The (10-10) surface of CaC6 in R-3m (3.7 Å film) was studied in r2SCAN, where its work function Φ equals 4.6 eV.